Crystal, Symmetry, System, Method, Ionization potential [eV]
RaPo(1 1 0) surface, Fm-3m, 12.9 Å slab, HSE12, 4.2